formula & space group & system & method & remark & result \\
\hline
gas-phase reaction AsCl2Br → AsCl2 + Br & - & - & a collision-limit estimate on PBE0-D3(BJ) & not checked against measurements & upper-bound log10 k(p→∞) at 200 °C, with k in s⁻¹ -11.4; upper-bound log10 k(p→∞) at 300 °C, with k in s⁻¹ -6.6; upper-bound log10 k(p→∞) at 400 °C, with k in s⁻¹ -3.2 \\
bare anatase TiO2(101) & - & etch step *OH + *OH → *O + H2O(g) (H2O forming from OH and a neighbouring OH; once the site has reacted with 2 HF), 1.16 nm² cell & rev-vdW-DF2//r2SCAN+rVV10 & not checked against measurements; other bonds change too; the initial surface may have a lower form & energy change of the step to separated products, at the best site found 0.84 eV \\
gas-phase negative ion formation via e⁻ + ReO$_3$Cl → ReO$_2$Cl + O⁻ & - & - & r2SCAN-D4//ωB97X-D3(BJ) & not checked against measurements & thermodynamic threshold energy at 0 K 4.91 eV \\
amorphous InGaZnO$_4$ with a low mass density of 5.24 g cm⁻³ & - & Zn atom (with a share of the trapped electrons; neighbours O at 2.01, 2.18 and 2.45 Å; nearest metal Ga at 2.50 Å; 1.44 Å from the defect) at an O vacancy (charge 0; the missing O was bonded to 2 Ga and 1 Zn; nearest metals Zn at 1.4 Å, Ga at 1.7 Å, Ga at 2.8 Å, Ga at 3.6 Å and In at 3.7 Å) & r²SCAN & a learned potential made the glass & change in s-orbital occupation in the atomic sphere relative to the same atom in the defect-free structure 0.06 \\
antipolar orthorhombic (Pbca) Hf$_{0.5}$Zr$_{0.5}$O$_2$ doped with 3.12 cat.% Mn, charge-compensated by oxygen vacancies on 1.56% of the O sites & - & stress-free, one quasi-random Zr16Hf15MnO63 cell & r²SCAN & not checked against measurements & ΔE vs. Pca2_1 -10.3 meV per formula unit \\
BaF2(111) & - & reaction Ba* + F* + Hacac(g) → Ba(acac)* + HF(g) at a top Ba atom (originally bonded to 7 F), 1.48 nm² cell & ωB97M-V//r2SCAN+rVV10 & not checked against measurements & reaction energy for uptake of the ligand 0.16 eV \\
a-Ga-Zn-O (cation ratio Ga:Zn = 1:5) & - & Zn atom (neighbours O at 1.89 and 1.97 Å; H at 1.58 Å; nearest metal Zn at 3.16 Å; 1.58 Å from the defect) at an O vacancy holding one H (charge 0; as H on metal; the missing O was bonded to 1 Ga and 3 Zn; nearest metals Ga at 1.7 Å, Zn at 2.1 Å, Zn at 2.1 Å, Zn at 2.5 Å and Ga at 3.2 Å) & HSE06 on r2SCAN geometries & a learned potential made the glass; this form is never the stable one in HSE06 & s contribution to the local spin moment in the PAW sphere -0.001 electrons; α minus β p-electron population in the atom's PAW sphere 0.012 electrons; d contribution to the atomic spin moment inside the PAW sphere 0.008 electrons \\
CHOH on CO/Rh(111) at a precoverage of 9.9 CO/nm² & - & 1.01 nm² cell & r2SCAN+rVV10//rev-vdW-DF2 & the same calculation in rev-vdW-DF2 missed its lab check on clean surfaces; the slab's lower magnetic state isn't used & ΔE$_f$ (vs. CH$_4$(g), H$_2$O(g), H$_2$(g)) 1.28 eV; change in adsorbate binding energy from the clean surface (positive = weakened, negative = strengthened) 0.01 eV \\
LuSn2 & Cmcm & r2SCAN structure, axes c < a < b & HSE06 & - & areal ballistic conductance for transport normal to the (111) plane 0.522 ×10¹⁵ S/m² \\
gas-phase dissociation Cu(dmap)⁺ → Cu⁺ + dmap & - & dmap: 1-dimethylamino-2-propoxo & ωB97M-V//ωB97X-D3(BJ) & not checked against measurements & dissociation energy at 0 K 3.77 eV \\
MoO$_2$Cl$_2$ on H-precovered Mo(321) (10.8 H/nm²) & - & 1.11 nm² cell & rev-vdW-DF2 & a pose with a barely broken bond is lower; an adsorbed state may be short-lived; it may split as it lands & net QTAIM charge on the adsorbate -2.15 e; work-function difference between the surface with and without the adsorbate -0.11 eV; maximum harmonic vibrational wavenumber of the adsorbate 530 cm-1 \\
reaction AlI* → Al* + I* on Al/Ni-terminated NiAl(110) precovered with 3.2 I per nm² & - & 0.94 nm² cell & RPBE//rev-vdW-DF2 & the barrier may be too high, as the path starts above the reactants' lowest state; any barrier to entering the layer is left out; an earlier saddle may be higher & saddle-point energy with respect to the gaseous reactant -0.32 eV \\
Si3N4 & P63/m & β-Si3N4-type structure, in uniaxial strain normal to (10-10), lateral lattice held & r²SCAN & - & Si-N bond length (most elongated bond of this type) under a tensile strain of 22.5% 3.133 Å; Si-N bond length (most elongated bond of this type) under a tensile strain of 24% 3.355 Å \\
α-cristobalite SiO2(101) with 4.9 single silanols per nm² & - & reaction O-H* + GeMe4 → O-GeMe3* + CH4 (first ligand exchange), 1.63 nm² cell & r2SCAN+rVV10 & - & calculated electronic gap of the thin slab model with its surface states prior to the reaction step 6.71 eV; calculated HOMO–LUMO gap of the thin slab at the TS (including surface states) 4.66 eV; calculated gap between the highest occupied and lowest unoccupied levels of the reacted thin slab (surface states included, any gaseous product removed) 5.99 eV \\
gaseous CHClBrI & - & name: bromochloroiodomethane & binary-encounter-Bethe (BEB) theory on Hartree-Fock orbitals with an ωB97M-V threshold & not checked against measurements & total electron-impact ionization cross section Q$_{ion}$(10 eV) 0.0565 Å²; total electron-impact ionization cross section Q$_{ion}$(12 eV) 0.838 Å²; total electron-impact ionization cross section Q$_{ion}$(15 eV) 2.99 Å²; total electron-impact ionization cross section Q$_{ion}$(20 eV) 6.43 Å²; total electron-impact ionization cross section Q$_{ion}$(30 eV) 10.7 Å²; total electron-impact ionization cross section Q$_{ion}$(50 eV) 13.7 Å² \\
Al + Co system (two neutral atoms in free space) & - & lowest electronic state found, classical scattering by the repulsive part of the potential, by centre-of-mass energy & scalar-relativistic ωB97M-V & not checked against measurements & transport cross section at 100 eV 2.82 Å²; transport cross section at 300 eV 1.69 Å²; transport cross section at 1000 eV 0.811 Å²; transport cross section at 3000 eV 0.371 Å² \\
amorphous-phase Ta$_2$O$_5$ & - & reaction Ta-O + H2 → Ta-H + H-O of one molecule with one Ta-O bond, at one 2.05 Å bond picked as typical, with the attacked Ta bonded to 6 O, and the leaving O to 3 Ta at angles of 108° and 124° to the bond & PBE0-D3(BJ) on r2SCAN+rVV10 geometries & barely checked against measurements; a learned potential made the glass; probably about 0.2 eV too low, to judge by coupled cluster on molecules; the search is unsure in glasses with a metal; reducing the cations instead may be far more favourable; the attacked bond doesn't fully break; a higher saddle may lie on the way & TS energy (relative to the isolated molecule and bare glass) 1.80 eV; reaction barrier measured from the molecule's most stable state beside the bond 1.31 eV \\
aluminum adatom on a single layer of GaSe in vacuum, with no substrate & - & - & dielectric-dependent range-separated hybrid r2SCAN & such values missed their lab check & charge-state transition level (+1/-1) referenced to the VBM 2.62 eV; charge-state transition level (+1/-1) under the CBM 1.12 eV; (+1/-1) transition level referenced to vacuum -4.17 eV \\
Mg at the coincidence interface of Ru(0001) with β-Si$_3$N$_4$(0001) & - & one solute atom per 1.58 nm², matched at 25:3 surface cells, rotated by 30°, Si3N4 strained by 2.6% and 2.6% & RPBE & the same calculation in r2SCAN missed its lab check; an idealized interface, with no sites tried inside the Si3N4; includes a transfer of charge that parted faces wouldn't have & solute-induced change in the work of separation per solute atom in the Rice-Wang model, solute on the Si$_3$N$_4$ side after fracture (negative = embrittling) 0.00 eV \\
gas-phase formation of SiBr$_3$Cl and Al(CH$_3$)$_2$Br from SiBr$_4$ and Al(CH$_3$)$_2$Cl via ligand exchange & - & - & PBE0-D3(BJ)//ωB97X-D3(BJ) & not checked against measurements & ΔH$_r$(T = 298 K) -4.4 kJ/mol \\
gas-phase dissociative electron attachment e⁻ + InEt3 → InEt2⁻ + C2H5 & - & - & PBE0-D3(BJ)//ωB97X-D3(BJ) & not checked against measurements & thermodynamic threshold energy at 0 K 1.12 eV \\
a-Ga-Zn-O (cation ratio Ga:Zn = 1:2) & - & Zn atom (with a share of the trapped electrons; neighbours O at 2.05, 2.14 and 2.14 Å; nearest metal Ga at 2.46 Å; 2.31 Å from the defect) at interstitial H (charge -1; as a hydroxyl; nearest metals Ga at 2.3 Å, Zn at 2.3 Å, Zn at 2.4 Å, Zn at 2.6 Å and Zn at 2.7 Å) & r2SCAN ΔSCF & not checked against measurements; a learned potential made the glass; metals trap two of the electrons, and in HSE06 such forms are almost never as stable as charge +1; includes a lasting rearrangement of the glass; without the cell's charged background, about 0.2 eV higher per unit of positive charge & Zn 2p BE shift vs. mean Zn BE of the defect-free film -0.16 eV \\
orthorhombic La1 Te2 & No. 28 & r2SCAN structure, axes b < a < c & r²SCAN & without dispersion, so weakly bound layers or chains may lie too far apart; its Fermi surface is small, so slight doping could change this greatly & areal ballistic conductance for transport normal to the (001) plane 0.00374 ×10¹⁵ S/m²; areal ballistic conductance for transport normal to the (100) plane 0.0210 ×10¹⁵ S/m²; areal ballistic conductance for transport normal to the (010) plane 0.0152 ×10¹⁵ S/m²; areal ballistic conductance for transport normal to the (110) plane 0.0148 ×10¹⁵ S/m²; areal ballistic conductance for transport normal to the (101) plane 0.0157 ×10¹⁵ S/m²; areal ballistic conductance for transport normal to the (011) plane 0.0139 ×10¹⁵ S/m² \\
ruthenium at the asymmetric Σ9 (111)/($\bar{1}$$\bar{1}$5)[1$\bar{1}$0] tilt boundary in face-centered cubic copper & - & one solute atom per 1.00 nm² & RPBE & only its sign in r2SCAN was checked against measurements & ΔW$_{sep}$ per solute atom (Rice-Wang), solute at the most stable site of either fracture surface, negative for embrittlement 0.04 eV \\